Calculated properties

According to r2SCAN meta-GGA, orthorhombic Fe2BC3 (space group Fmm2) (constrained to the Ru2BC3 lattice) has a calculated band gap of 0.0 eV.
According to r2SCAN meta-GGA, orthorhombic Ga2SiO5 (space group Pnma) (at p = 6 GPa) has a largest Si–ligand distance in the first coordination shell of 1.634 Å and a volumetric change of -3.569 %.
According to N12, MoAg (space group R-3m) has a DOS near EF (about ±0.2 eV) of 0.773 states/eV per atom and an average Fermi velocity of 5.828 10⁵ m/s.
At the r2SCAN meta-GGA level, double perovskite Sr2YTaO6 (at p = 8 GPa) shows an average electron effective mass of 0.77 m_0.
When HgI2 (phase not stated) is measured, the hole mass is 1.03 m_e (single crystal, in the basal plane, 1.2 K, cyclotron resonance). According to rev-vdW-DF2, β-HgI2 (remark: doubtful) has a hole effective mass mh* harmonically averaged over directions of 1.122 m_0.
At the r2SCAN meta-GGA level, Cu2ZnPbS4 (space group Ama2) (on the lattice of Cu2ZnGeS4) shows a DOS near EF (about ±0.4 eV) of 0.237 states/eV per atom.
According to r2SCAN+D3(BJ), trigonal ordered Hf0.2Ti0.8S2 (space group P-3m1) (-3% biaxial strain parallel to (0001)) has an average volume per atom of 19 Å^3/atom.
At the HSE06 hybrid DFT level, orthorhombic ScPd2Sb (space group Immm) shows a calculated band gap of 0.0 eV.